Computed values

V_O + 2 F near the m-HfO2(001)/a-SiO2 interface, 0.5 Å inside the m-HfO2 layer, measured from interface 2
functional: hybrid DFT (HSE06)
remark: one site in one model; includes a wider rearrangement of the stack; not checked against measurements
EB (positive = exothermic binding) from 2 atomic F, same charge 0 on both sides of the reaction: 12.45 eV
binding energy (positive if bound) relative to 2 free F atoms (Fermi level at the VBM of monoclinic HfO2): 5.92 eV
binding energy (positive if bound) relative to 2 free F atoms (Fermi level at mid-gap of monoclinic HfO2): 11.60 eV
binding energy (positive if bound) relative to 2 free F atoms (Fermi level at the CBM of monoclinic HfO2): 11.96 eV